With DFT (LDA), we obtain for LaAgSTe [P2_1/c, #14] a mean atomic volume of 24.0 A^3/atom.
With DFT-PBE, we obtain for Mg2CdZnO4 [P4/mmm, #123] a mean atomic volume of 11.1 A^3/atom.
Calculations on Au2ClI [Amm2] with rev-vdW-DF2 yield a mean atomic volume of 23.1 A^3/atom.
With CHGNet 0.3.0 (machine-learned potential), we obtain for NaBaHfBiO6 [F-43m, #216] (uniaxially strained by -1.5% along [110]) a mean atomic volume of 14.8 A^3/atom.